r²SCAN gives Y3As2Te (P-3m1) a magnetic moment per atom of 0.00 μ_B/atom.